First-principles data

TaNb2Ge (P4_2/mmc) by DFT (r2SCAN) -> r2SCAN logarithmically averaged phonon energy ħω_log 14.2 meV, intrinsic London penetration depth calculated with r²SCAN 83 nm, ξ_clean (r²SCAN) 8 nm, r2SCAN superconducting gap anisotropy on the Fermi surface 39 %, r2SCAN product λ⟨ω²⟩ of EPC constant and mean square phonon frequency 403 meV²
Ca3N (P-3m1) by DFT (r2SCAN) -> formation energy from the elements -0.64 eV atom⁻¹
RbAuC4 (Pmma) by r2SCAN+rVV10 -> volume 17.7 A^3/atom
L12 TaRh3 (Pm-3m) by DFT-LDA -> formation energy from the elements -0.63 eV atom⁻¹